First-principles data

Task: estimate the transition-state theory on r2SCAN+rVV10 result for the reaction O-SnMe(NMe2)2* + O3 → O-Sn(NMe2)2(OOOMe)* (oxidant's insertion; following O-H* + SnMe(NMe2)3 → O-SnMe(NMe2)2* + HNMe2; the grafted Sn is bonded to one O of the surface) on α-cristobalite SiO2(101) with 4.9 single Si-OH groups per nm² (surface supercell of 1.63 nm²) (remark: not checked against measurements; a spin crossing wasn't calculated; a structure isn't fully relaxed; its electronic state is in doubt; one determinant describes ozone poorly).
Answer: log10(rate/s⁻¹) per free site from the gas at 1 Torr, 300 °C 3.4 and log10(rate/s⁻¹) per free site from the gas at 1 Torr, 400 °C 3.2